Calculated properties

Within HSE06 on r2SCAN geometries, an In atom (bonded to 5 O; 3.66 Å from the defect) at an O vacancy (charge +2; the missing O was bonded to 3 In and 1 Ga; nearest metals Ga at 2.0 Å, In at 2.3 Å, In at 2.4 Å, In at 2.9 Å and In at 3.5 Å) in amorphous In-Ga-Zn oxide (In:Ga:Zn = 10:1:1) (remark: such values missed their lab check, which had only other elements; a learned potential made the glass; includes a lasting rearrangement of the glass) is found to have a quadrupole coupling C_Q of ¹¹⁵In of 234 MHz.